Simulation summary

MgO, sulfur-on-oxygen substitution (S_O), charge +3, spin 1/2, about C1 symmetry, nucleus: Mg with 5 O at 1.91 to 2.17 Å and 1 S at 2.35 Å, 2.35 Å from the atom with the most spin; r2SCAN on HSE06 geometries (remark: this charge is never the stable one; the isotropic part lacks core polarization); A_iso(²⁵Mg) 1.74 MHz; b(²⁵Mg) = (A∥ − a)/2 -0.47 MHz